Calculated properties

[RPBE on rescaled r2SCAN geometries] Re [P63/mmc], N trapped at a vacancy, vacancies in equilibrium, under 1 bar of N2, if no compound forms (remark: not checked against measurements): log10 of the solubility in N atoms per host atom (100 °C) = -41.6, log10 of the solubility in N atoms per host atom (400 °C) = -24.8, log10 of the solubility in N atoms per host atom (800 °C) = -16.9